{"formula": "elementary step CH₃CHCH* + * → CH₃CCH* + H* on Mo(110)", "xc": "RPBE//rev-vdW-DF2", "remark": "not checked against measurements", "reaction energy (each species adsorbed separately) [eV]": -1.14}
{"formula": "reaction Ru(Me-amd)2* + O* → Ru(Me-amd)* + CH3NC(CH3)(O)NCH3* on Ru(10-11)", "case": "Me-amd: N,N'-dimethylacetamidinate", "xc": "RPBE//rev-vdW-DF2", "remark": "this method puts whole depositions too far uphill", "reaction energy (each species adsorbed separately) [eV]": 1.13}
{"formula": "amorphous SiO₂ surface with an OH density of 4.1 nm⁻²", "case": "reaction Ru(PhEt)(Et-chd) → Ru(PhEt)* + Et-chd (Ru(PhEt)(Et-chd) = (1-ethyl-1,4-cyclohexadiene)(ethylbenzene)ruthenium) at a full inhibitor layer of bis(dimethylamino)dimethylsilane (bound by SiMe2(NMe2)2 + H* → SiC4H12N* + C2H7N; 2.1 per nm²), 1.45 nm² cell", "xc": "r²SCAN+rVV10", "remark": "not checked against measurements; a spectator ligand has slipped on or left its metal; one patch of a glass that a learned potential made; other bonds change too; the slab has a lower form", "reaction energy (from the separated reactants to the separated products) [eV]": 2.36}
{"formula": "CHCHCHCCHC* + O* → CCHCHCCHC* + OH* step on the (111) surface of Rh", "xc": "optB88-vdW//rev-vdW-DF2", "remark": "not checked against measurements", "reaction energy (each species adsorbed separately) [eV]": 0.03}